1. Pt2Co3Mn3 [P4mm], -2% biaxial strain in the (001) plane: DFT-PBEsol (remark: not the ground state) electronic density of states near the Fermi level (within about 0.2 eV) 1.117 states/eV per atom, DOS spin polarization near E_F -22.20 %, maximum local spin moment 3.285 Bohr magnetons
2. Cd2HgS2Se [Imm2]: Stillinger-Weber (force field) volume per atom 25.9 Å³/atom
3. ordered Ge2.5Si0.5N4 [I-4], +3% biaxial strain in the (001) plane, other dimensions held: DFT-PBE calculated minimum vertical band gap 1.363 eV
4. Ga2Zr3 [P4/mbm], +1.5% shear strain between [100] and [001]: DFT-PBE electronic density of states near the Fermi level (within about 0.2 eV) 1.106 states/eV per atom